{"formula": "first saddle point for oxidation of the Ga-Sb bond of Ga(OH)₂(H₂O)-SbH₂, a cluster model of GaSb, by H₂O₂ in water", "case": "3 further explicit waters, etchant at 1 mol/L, multistep oxidation; at this point: Ga-O forms, Ga-O breaks and 3 H transfers", "xc": "ωB97M-V/SMD//B3LYP-D4", "Ga–Sb(leaving group) Wiberg bond index": 0.94, "IAO-derived charge of the gallium center [e]": 0.93, "IAO charge on the leaving Sb [e]": 0.09, "WBI(Ga–O, forming)": 0.43}